When the reaction CH3C(C)CH3* + O* → CH3C(C)CH2* + OH* on Ru(0001) is calculated with rev-vdW-DF2 (remark: this method missed its lab check), the barrier height from the separately adsorbed reactants is 1.32 eV.